Calculated properties

crystal & space group & case & functional & ρ(300 K) [uOhm cm] \\
\hline
Sc2RuAl & Fm-3m, cubic & on the lattice of Sc2RuCo & PBEsol & 17 \\
RuIr2Cu & P4/mmm, tetragonal & - & PBEsol & 10 \\